- B20 NiSi, Ru-for-Si substitution, 1 out of 16: PBEsol density of electronic states g(E) within roughly 0.4 eV on either side of the Fermi level 0.371 states/eV per atom
- Sc5Si6 (P2/m, monoclinic), Hf-for-Sc substitution (site 2 of 3), 1 out of 20: PBEsol density of electronic states g(E) within roughly 0.4 eV on either side of the Fermi level 0.435 states/eV per atom
- MgCu2Zn10 (P-1, triclinic), neutral Mg-on-Cu antisite defect, 26 atoms per supercell: r2SCAN+D3(BJ) density of electronic states g(E) within roughly 0.4 eV on either side of the Fermi level 0.298 states/eV per atom
- Sr2PdGa3 (P-6m2, hexagonal): HSE06 density of electronic states g(E) within roughly 0.4 eV on either side of the Fermi level 0.456 states/eV per atom
- YFeAl4 (Pmma): PBEsol density of electronic states g(E) within roughly 0.4 eV on either side of the Fermi level 0.515 states/eV per atom
- TiWN2 (P3m1, trigonal): r2SCAN density of electronic states g(E) within roughly 0.4 eV on either side of the Fermi level 0.561 states/eV per atom
- NbMoW5 (Cm, monoclinic): PBEsol density of electronic states g(E) within roughly 0.4 eV on either side of the Fermi level 0.438 states/eV per atom, E_mix (ref. NbMo6 and NbW6, both R-3m) -2.580 meV per atom
- La2YRh4Sb3 (P-4m2, tetragonal), neutral interstitial O, 30 atoms per supercell: r2SCAN+D3(BJ)-ATM density of electronic states g(E) within roughly 0.4 eV on either side of the Fermi level 0.604 states/eV per atom
- ordered NbMoS2.5Se1.5 (P1, triclinic), Sb-for-Se substitution (site 1 of 3), 1 out of 6: LDA density of electronic states g(E) within roughly 0.4 eV on either side of the Fermi level 0.569 states/eV per atom
- L12 Ni3Fe (Pm-3m, cubic), Cu-for-Ni substitution, 1 out of 24: PBEsol density of electronic states g(E) within roughly 0.4 eV on either side of the Fermi level 0.882 states/eV per atom, spin polarisation near the Fermi level -60.70 %, total spin moment m_s of the cell 36.93 μB, max. atomic spin moment m_s 2.871 μB
- RhPd7 (Fm-3m, cubic), Mn-for-Rh substitution, 1 out of 4: HSE06 density of electronic states g(E) within roughly 0.4 eV on either side of the Fermi level 0.579 states/eV per atom, spin polarisation near the Fermi level -72.90 %, total spin moment m_s of the cell 12.14 μB, max. atomic spin moment m_s 4.563 μB
- In5Sn2 (C2/m, monoclinic), neutral vacancy on the Sn sublattice, 28 atoms per supercell: r2SCAN+SOC density of electronic states g(E) within roughly 0.4 eV on either side of the Fermi level 0.452 states/eV per atom
- Sc2Pd3Al (P-3m1, trigonal), neutral Sc-on-Pd antisite defect (next to 3 Al, 6 Pd and 5 Sc), 48 atoms per supercell: r2SCAN density of electronic states g(E) within roughly 0.4 eV on either side of the Fermi level 0.565 states/eV per atom
- mitrofanovite Pt3Te4, Pd-for-Pt substitution (next to 6 Te), 8.33% Pd-doped: BEEF-vdW density of electronic states g(E) within roughly 0.4 eV on either side of the Fermi level 0.353 states/eV per atom
- Ti3Pt (Pm-3n), Ca substituting for Pt, 1 in 8: LDA density of electronic states g(E) within roughly 0.4 eV on either side of the Fermi level 1.287 states/eV per atom
- anticotunnite Mg2Si, As-for-Si substitution, 1 out of 16: vdW-DF2 density of electronic states g(E) within roughly 0.4 eV on either side of the Fermi level 0.188 states/eV per atom